Task: estimate the hybrid DFT (HSE06) result for hexagonal Zr3RhFe2Al3 [P-62m, No. 189].
Answer: ΔHf -0.33 eV/atom

Task: estimate the TM result for Ta3Ag2 [I4/mmm].
Answer: ΔHf 0.14 eV/atom

Task: estimate the OFR2 result for CsTmO2 [R-3m].
Answer: ΔHf -2.54 eV/atom

Q: What does DFT (r2SCAN) give for VBPO [P4/nmm]?
A: The ΔHf is -0.68 eV/atom.

Q: What does DFT (r2SCAN) give for Na3BiAs6Se12 [P-3]?
A: The ΔHf is -0.43 eV/atom.

Q: What does DFT (r2SCAN) give for tetragonal MgCo4In3 [P4/mmm, No. 123]?
A: The ΔHf is 0.20 eV/atom.

Q: What does DFT (PBEsol) give for tetragonal Tl2CdPbS4 [I-42m, No. 121]?
A: The ΔHf is -0.29 eV/atom.

Task: estimate the DFT (PBEsol) result for orthorhombic Ba2SrCaP2O [Cmcm, No. 63].
Answer: ΔHf -1.66 eV/atom

Task: estimate the DFT (PBEsol) result for tetragonal Ti6ZnSn [P4/mmm, No. 123].
Answer: ΔHf -0.23 eV/atom

Task: estimate the DFT (r2SCAN) result for orthorhombic YZn2AlGa [Pma2, No. 28].
Answer: ΔHf -0.47 eV/atom

Q: What does rev-vdW-DF2 give for Zr2TiTaS8 [P-3m1]?
A: The ΔHf is -1.48 eV/atom.

Q: What does RPA@r²SCAN give for tetragonal Ta4Mn [I4/m, No. 87]?
A: The ΔHf is -0.06 eV/atom.

Task: estimate the revTPSS result for monoclinic Y2Cr2C3 [C2/m, No. 12] (remark: doubtful: it includes the strain energy of another functional's geometry).
Answer: ΔHf -0.41 eV/atom

Q: What does DFT (r2SCAN) give for orthorhombic Gd3Fe3AlGa2 [Amm2, No. 38] (remark: doubtful: it includes the strain energy of another functional's geometry)?
A: The ΔHf is -0.06 eV/atom.

Q: What does rev-vdW-DF2 give for PuIn2 [P6/mmm] (remark: not the ground state; doubtful: it includes the strain energy of another functional's geometry)?
A: The ΔHf is -0.28 eV/atom.

Task: estimate the hybrid DFT (HSE06) result for Cr3AlN2 [P63/mmc].
Answer: ΔHf -0.38 eV/atom